First-principles data

According to HSE06, VPdAl2 (P4/mmm, No. 123) has an elastic Debye temperature θD of 445.0 K. According to LDA, AuAlSe2 (P42/m) has an elastic Debye temperature θD of 127.2 K. At the PBEsol level, KTaN2 (I-42d, No. 122) shows an elastic Debye temperature θD of 283.9 K. According to PBEsol, KScTe2 (P63/mmc, No. 194) has an elastic Debye temperature θD of 217.2 K. According to PBEsol, PdNi2AgIn2 (Cmmm) has an elastic Debye temperature θD of 279.5 K. At the PBEsol level, BaSrBiAsO6 (R3, No. 146) shows an elastic Debye temperature θD of 230.5 K. According to PBEsol+D3(BJ), Li2CaTiO4 (I-42m) has an elastic Debye temperature θD of 506.7 K. According to PBEsol, TaW2VP4 (C2, No. 5) has an elastic Debye temperature θD of 502.2 K. According to PBEsol, Ga2SeTe2 (Imm2, No. 44) has an elastic Debye temperature θD of 193.5 K. At the PET-OMat-S (machine-learned potential) level, LaRh2ZnIn2 (Cccm, No. 66) shows an elastic Debye temperature θD of 233.2 K. According to PBEsol, Y2AsSe (Pmmn, No. 59) has an elastic Debye temperature θD of 343.8 K. According to PBEsol, K2LiI2Br (Immm, No. 71) has an elastic Debye temperature θD of 150.3 K. At the PBEsol level, YGaO2S (P4mm, No. 99) shows an elastic Debye temperature θD of 456.3 K. According to LDA, Ni2CuPb (I4/mmm) has an elastic Debye temperature θD of 265.6 K. At the PET-OMAD-S (machine-learned potential) level, ordered Si0.5Sn0.5 (I212121, No. 24) shows an elastic Debye temperature θD of 270.1 K. At the PBEsol level, Na3TlI4 (Cmmm) shows an elastic Debye temperature θD of 133.5 K.